TaPtSe2Te2 (Pm)
functional: LDA
remark: doubtful: it includes the strain energy of another functional's geometry
E_form: -0.41 eV per atom

ordered Mg₀.₂₅Zn₀.₇₅S₀.₅Te₀.₅ (Pm)
functional: SevenNet-0 (machine-learned potential)
E_form: -0.69 eV per atom

ordered Hf₀.₆₂₅Zr₀.₃₇₅N (P2/m)
functional: LAK
remark: doubtful: it includes the strain energy of another functional's geometry
E_form: -1.82 eV per atom

CeH₂P₂O₆ (P-3m1), two-dimensional crystal, 1 layer
functional: LDA
remark: doubtful: it includes the strain energy of another functional's geometry
E_form: -2.26 eV per atom

La5Ag3 (P4/mmm)
functional: PBEsol
E_form: -0.16 eV per atom

ScPt₂In (P4/mmm)
functional: r²SCAN+SOC
E_form: -0.95 eV per atom

As2Te2S (C2/m)
functional: PET-OMat-S+D3(BJ) (machine-learned potential)
E_form: -0.04 eV per atom

Cs₂CuAuCl₂Br₄ (I4/mmm)
functional: r2SCAN
E_form: -1.26 eV per atom

Ge₂O₃ (R-3)
functional: HSE06
remark: doubtful: it includes the strain energy of another functional's geometry
E_form: -1.51 eV per atom

wolframite-type magnesium tungstate (P2/c)
functional: PBEsol
E_form: -2.52 eV per atom
experiment: formation enthalpy -1518.3 kJ/mol, or -2.6227 eV/atom (298 K, drop solution calorimetry)

Sr₂CoTcO₆ (I4/m)
functional: PBEsol
remark: not the ground state
E_form: -2.06 eV per atom

ordered PdSnTe₃.₅Se₀.₅ (P1)
functional: r2SCAN
remark: doubtful: it includes the strain energy of another functional's geometry
E_form: -0.16 eV per atom

V6Pd3Ni2Ag (C2/m)
functional: r2SCAN
E_form: -0.05 eV per atom

ordered Hf₂Sb₀.₂₅As₀.₇₅ (Amm2)
functional: PET-MAD-S 1.6 (machine-learned potential)
E_form: -0.70 eV per atom

TaTi₄Pt₃ (Cmmm)
functional: MACE-MPA-0 (machine-learned potential)
remark: doubtful: it relaxed to a cell whose proportions differ from the given one's by over 8%
E_form: -0.69 eV per atom

ordered AuInTe₀.₇₅Se₁.₂₅ (P1)
functional: MACE-MPA-0+D3(BJ) (machine-learned potential)
E_form: -0.26 eV per atom